Calculated properties

r²SCAN+rVV10 predicts that NbP₂NCl₁₂ [C2/c, monoclinic] has an electrons per atom (filled shells, Cl 3p) of 5.2 and a band centre from the valence band top (filled shells, Cl 3p) of -2.11 eV.
DFT (r2SCAN) gives Hf₂CoIrAs₂ [Pm, monoclinic] an electrons per atom (filled shells, Hf 5d) of 3.0, a band centre from the valence band top (filled shells, Hf 5d) of -2.66 eV, an electrons per atom (filled shells, Co 3d) of 8.0, a band centre from the valence band top (filled shells, Co 3d) of -1.55 eV, an electrons per atom (filled shells, Ir 5d) of 8.0 and a band centre from the valence band top (filled shells, Ir 5d) of -3.09 eV.
DFT (r2SCAN) gives SrNi₂P₂ [I4/mmm, tetragonal] an electrons per atom (filled shells, Ni 3d) of 8.9, a band centre from the Fermi level (filled shells, Ni 3d) of -2.56 eV, an electrons per atom (filled shells, P 3p) of 4.1 and a band centre from the Fermi level (filled shells, P 3p) of -4.13 eV.
r²SCAN+rVV10 predicts that KLiTiSe₃ [C2/c, monoclinic] has an electrons per atom (filled shells, K 3p) of 6.0, a band centre from the valence band top (filled shells, K 3p) of -13.65 eV, an electrons per atom (filled shells, Ti 3d) of 2.6, a band centre from the valence band top (filled shells, Ti 3d) of -2.56 eV, an electrons per atom (filled shells, Se 4p) of 4.9 and a band centre from the valence band top (filled shells, Se 4p) of -2.32 eV.
DFT (r2SCAN) predicts that ordered CaIn₂.₅Ga₀.₅ [I4/mmm, tetragonal] has an electrons per atom (filled shells, Ga 4p) of 2.1 and a band centre from the Fermi level (filled shells, Ga 4p) of -2.41 eV.
DFT (r2SCAN) gives Am(OH)₃ [P6₃/m, hexagonal] an electrons per atom (filled shells, Am 6d) of 1.1, a band centre from the valence band top (filled shells, Am 6d) of -4.88 eV, an electrons per atom (filled shells, Am 5f) of 6.2, a band centre from the valence band top (filled shells, Am 5f) of -0.55 eV, an electrons per atom (filled shells, O 2p) of 4.9 and a band centre from the valence band top (filled shells, O 2p) of -4.45 eV.
r²SCAN+rVV10 predicts that (H₃O)C₂O₂Cl₃·5H₂O [P-1, triclinic] has an electrons per atom (filled shells, C 2p) of 2.0, a band centre from the valence band top (filled shells, C 2p) of -5.69 eV, an electrons per atom (filled shells, H 1s) of 0.4, a band centre from the valence band top (filled shells, H 1s) of -6.70 eV, an electrons per atom (filled shells, O 2p) of 4.9 and a band centre from the valence band top (filled shells, O 2p) of -3.32 eV.
r²SCAN+rVV10 gives Cs3TlCe2S6 [C2/m] an electrons per atom (filled shells, Ce 4f) of 1.0, a band centre from the valence band top (filled shells, Ce 4f) of -1.27 eV, an electrons per atom (filled shells, S 3p) of 4.7 and a band centre from the valence band top (filled shells, S 3p) of -1.85 eV.
r²SCAN+rVV10 gives C₁₂H₂₁NO [P2₁, monoclinic] an electrons per atom (filled shells, N 2p) of 3.5 and a band centre from the valence band top (filled shells, N 2p) of -3.98 eV.
DFT (r2SCAN) predicts that AgMn₂S₄ [Fd-3m, cubic] has an electrons per atom (filled shells, Ag 4d) of 9.7, a band centre from the Fermi level (filled shells, Ag 4d) of -4.18 eV, an electrons per atom (filled shells, Mn 3d) of 5.2, a band centre from the Fermi level (filled shells, Mn 3d) of -3.85 eV, an electrons per atom (filled shells, S 3p) of 4.8 and a band centre from the Fermi level (filled shells, S 3p) of -3.77 eV.
DFT (r2SCAN) predicts that Nb₃As₂ [P4/m, tetragonal] has an electrons per atom (filled shells, Nb 4d) of 4.4, a band centre from the Fermi level (filled shells, Nb 4d) of -2.75 eV, an electrons per atom (filled shells, As 4s) of 1.4, a band centre from the Fermi level (filled shells, As 4s) of -12.30 eV, an electrons per atom (filled shells, As 4p) of 3.5 and a band centre from the Fermi level (filled shells, As 4p) of -4.53 eV.
DFT (r2SCAN) gives Y₅CuAu₄ [P4/mmm, tetragonal] an electrons per atom (filled shells, Y 4d) of 2.2, a band centre from the Fermi level (filled shells, Y 4d) of -2.45 eV, an electrons per atom (filled shells, Cu 3d) of 9.7, a band centre from the Fermi level (filled shells, Cu 3d) of -3.00 eV, an electrons per atom (filled shells, Au 5d) of 9.6 and a band centre from the Fermi level (filled shells, Au 5d) of -5.07 eV.
r²SCAN+U predicts that CaMnTeO₆ [P312, trigonal] has an electrons per atom (filled shells, Mn 3d) of 4.8, a band centre from the valence band top (filled shells, Mn 3d) of -3.38 eV, an electrons per atom (filled shells, Te 5s) of 0.7, a band centre from the valence band top (filled shells, Te 5s) of -8.87 eV, an electrons per atom (filled shells, Te 5p) of 1.2 and a band centre from the valence band top (filled shells, Te 5p) of -4.99 eV.
r²SCAN+U gives Fr₃NpF₇ [Cm, monoclinic] an electrons per atom (filled shells, Np 6d) of 1.2, a band centre from the valence band top (filled shells, Np 6d) of -4.04 eV, an electrons per atom (filled shells, Np 5f) of 3.6, a band centre from the valence band top (filled shells, Np 5f) of -0.70 eV, an electrons per atom (filled shells, F 2p) of 5.6 and a band centre from the valence band top (filled shells, F 2p) of -3.17 eV.
DFT (r2SCAN) gives BaMg₄Zn₉ [I4/mcm, tetragonal] an electrons per atom (filled shells, Ba 5p) of 6.0, a band centre from the Fermi level (filled shells, Ba 5p) of -13.71 eV, an electrons per atom (filled shells, Zn 3d) of 10 and a band centre from the Fermi level (filled shells, Zn 3d) of -7.64 eV.
r²SCAN+rVV10 predicts that Pr₅CuBi₃ [P6₃/mcm, hexagonal] has an electrons per atom (filled shells, Pr 5d) of 2.3, a band centre from the Fermi level (filled shells, Pr 5d) of -1.73 eV, an electrons per atom (filled shells, Cu 3d) of 9.7, a band centre from the Fermi level (filled shells, Cu 3d) of -3.12 eV, an electrons per atom (filled shells, Bi 6s) of 1.6 and a band centre from the Fermi level (filled shells, Bi 6s) of -10.94 eV.
DFT (r2SCAN) predicts that Sc₃Fe₂Ge₄ [P-1, triclinic] has an electrons per atom (filled shells, Sc 3d) of 1.9, a band centre from the Fermi level (filled shells, Sc 3d) of -2.08 eV, an electrons per atom (filled shells, Fe 3d) of 6.8, a band centre from the Fermi level (filled shells, Fe 3d) of -2.65 eV, an electrons per atom (filled shells, Ge 4s) of 1.4 and a band centre from the Fermi level (filled shells, Ge 4s) of -9.13 eV.
DFT (r2SCAN) predicts that Rh₄Ir [I4/m, tetragonal] has an electrons per atom (filled shells, Rh 4d) of 8.1, a band centre from the Fermi level (filled shells, Rh 4d) of -3.21 eV, an electrons per atom (filled shells, Ir 5d) of 7.8 and a band centre from the Fermi level (filled shells, Ir 5d) of -3.67 eV.
DFT (r2SCAN) predicts that Mg₃Cu₂Ga [Fd-3m, cubic] has an electrons per atom (filled shells, Cu 3d) of 9.8, a band centre from the Fermi level (filled shells, Cu 3d) of -3.59 eV, an electrons per atom (filled shells, Ga 4s) of 1.5, a band centre from the Fermi level (filled shells, Ga 4s) of -6.95 eV, an electrons per atom (filled shells, Ga 4p) of 3.4 and a band centre from the Fermi level (filled shells, Ga 4p) of -3.43 eV.
DFT (r2SCAN) gives Hf3Zr3GaBi2 [P-62m] an electrons per atom (filled shells, Ga 4p) of 2.5, a band centre from the Fermi level (filled shells, Ga 4p) of -2.34 eV, an electrons per atom (filled shells, Bi 6s) of 1.5, a band centre from the Fermi level (filled shells, Bi 6s) of -12.00 eV, an electrons per atom (filled shells, Bi 6p) of 3.6 and a band centre from the Fermi level (filled shells, Bi 6p) of -3.76 eV.
r²SCAN+rVV10 gives TlNbOCl₄ [Pbca, orthorhombic] an electrons per atom (filled shells, O 2p) of 4.7, a band centre from the valence band top (filled shells, O 2p) of -3.17 eV, an electrons per atom (filled shells, Cl 3p) of 5.3 and a band centre from the valence band top (filled shells, Cl 3p) of -1.86 eV.
r²SCAN+rVV10 gives C₁₁H₁₁CuNO₇ [P-1, triclinic] an electrons per atom (filled shells, N 2p) of 3.5, a band centre from the valence band top (filled shells, N 2p) of -5.12 eV, an electrons per atom (filled shells, H 1s) of 0.5, a band centre from the valence band top (filled shells, H 1s) of -6.52 eV, an electrons per atom (filled shells, Cu 3d) of 9.2 and a band centre from the valence band top (filled shells, Cu 3d) of -1.84 eV.
DFT (r2SCAN) gives ThHg3 [P63/mmc] an electrons per atom (filled shells, Th 6d) of 3.6, a band centre from the Fermi level (filled shells, Th 6d) of -2.28 eV, an electrons per atom (filled shells, Th 5f) of 0.5, a band centre from the Fermi level (filled shells, Th 5f) of -1.75 eV, an electrons per atom (filled shells, Hg 5d) of 9.9 and a band centre from the Fermi level (filled shells, Hg 5d) of -7.63 eV.
r²SCAN+U predicts that CrVMoO₇ [P-1, triclinic] has an electrons per atom (filled shells, O 2p) of 4.8 and a band centre from the valence band top (filled shells, O 2p) of -3.11 eV.